Simulation summary

When V_Co (q = 0) in Co₂NiSi₆ (space group C2/m) (36-atom supercell, elemental reference states) is calculated with r2SCAN+rVV10 (remark: doubtful: it includes the strain energy of another functional's geometry), the formation energy is 2.6 eV.

We ran r2SCAN+D3(BJ) on S_Ge (q = 0) (next to 6 Se) in GeSSe (space group P3̄m1) (54-atom supercell, elemental reference states) and found that its formation energy is 1.3 eV.

When Hᵢ (q = 0) in Y₅Pb₃ (space group P6₃/mcm) (Pb-rich case, periodic cell with 32 atoms) is calculated with PBEsol, the formation energy is -0.8 eV.

We ran rev-vdW-DF2 on V_Se (q = 0) (next to 3 Hf) in WHfS₂Se₂ (space group P3m1) (24-atom supercell, elemental reference states) and found that its formation energy is 2.1 eV.

We ran LDA on Si_Ge (q = 0) (next to 3 Ge and 1 Si) in Ge₃Si (space group P3m1) (Ge-rich case, periodic cell with 36 atoms) (remark: doubtful: it includes the strain energy of another functional's geometry) and found that its formation energy is -0.1 eV.

We ran PBEsol on Bᵢ (q = 0) in NbP₂ (niobium diphosphide) (space group C2/m) (P-rich case, periodic cell with 36 atoms) and found that its formation energy is 1.6 eV.

We ran PET-OMat-S+D3(BJ) (machine-learned potential) on V_In (q = 0) (site 2 of 2) in In₂Al₂P₃As (space group Cm) (+0.5% biaxial strain in the (001) plane of the ordered structure, 48-atom supercell, referenced to the pure elements) and found that its formation energy is 4.0 eV.

When V_S (q = 0) (site 2 of 4) in TaMo₂ReS₈ (space group Pmm2) (24-atom supercell, elemental reference states) is calculated with r2SCAN+rVV10, the formation energy is 3.4 eV.

We ran PET-OMat-S (machine-learned potential) on W_Mo (q = 0) in Ti₂MoWH₂ (space group Cm) (24-atom supercell, elemental reference states) and found that its formation energy is 0.1 eV.

When V_Lu (q = 0) in fluorite-type lutetium dihydride (space group Fm3̄m) (Lu-rich case, periodic cell with 24 atoms) is calculated with r2SCAN, the formation energy is 3.4 eV.

We ran PBE on V_Ga (q = 0) (4-fold site) in Ga₂Al₂N₃P (space group P3m1) (32-atom supercell, elemental reference states) (remark: doubtful: it includes the strain energy of another functional's geometry) and found that its formation energy is 5.0 eV.

When a neutral W vacancy (site 2 of 2) in NbW3Se8 (space group P-6m2) (36-atom cell, from the pure elements) is calculated with LDA (remark: doubtful: it includes the strain energy of another functional's geometry), the formation energy is 5.1 eV.